Calculated properties

DFT-PBEsol gives a neutral In self-interstitial (In_i) in ZB InAs (arsenic-rich, 32 atoms/cell) a defect formation energy of 3.11 eV.

DFT-PBEsol predicts that hexagonal NiMnP (P-62m) has a lattice constant a of 5.779 Å and a lattice constant c of 3.403 Å.

DFT-PBE gives monoclinic Co4Zr6GeSi5 (Cm) a density of states within about 0.4 eV of the Fermi level of 0.752 states/eV per atom.

PET-OMAD-S (machine-learned potential) predicts that orthorhombic SnGe5 (Imm2) has an energy of formation of 0.02 eV per atom.